formula & symmetry & case & method & result \\
\hline
tetragonal MnGa3 & No. 136 & - & r²SCAN, under hydrostatic pressure & bulk modulus under hydrostatic pressure 80 GPa \\
tetragonal KCuZnTe2 & No. 119 & - & r²SCANh & formation energy -0.69 eV/atom \\
hexagonal Co3GaSn2 & No. 191 & - & r²SCAN & net magnetic moment 0.00 μB/atom \\
monoclinic YAlSe3 & No. 6 & - & r²SCAN+rVV10 & density 4.22 g/cm³; energy above competing phases 25 meV/atom; cohesive energy 4.81 eV/atom \\
tetragonal CuNbF6 & No. 132 & (112)-oriented surface & r²SCAN+rVV10 & surface energy 0.28 J/m2 \\
MnCo2Ga4 & P4/mmm & (102) surface & r²SCAN & surface energy 1.64 J/m2 \\
Ho2Th & R-3m & (10-11) surface & r²SCAN & surface energy 1.12 J/m2 \\
tetragonal TaAu4 & No. 139 & - & r²SCAN & shear modulus 35 GPa; Young's modulus 98 GPa \\